First-principles data

Q: What does hybrid DFT (HSE06) give for Al on Si's site next to interstitial O in diamond cubic Si (Fd-3m) (charge 0, spin 1/2, about Cs symmetry, nucleus: Si with 4 Si at 2.35 to 2.36 Å, 5.74 Å from the atom with the most spin) (remark: this charge is never the stable one; probably depends on the cell's size; sensitive to the k-mesh)?
A: The atomic spin population (Voronoi partitioning) is 0.019 electrons, the atomic s spin population ρs (PAW sphere) is 0.001 electrons, the spin-up minus spin-down p occupation in the atom's PAW sphere is 0.007 electrons and the atomic d spin population ρd (PAW sphere) is 0.001 electrons.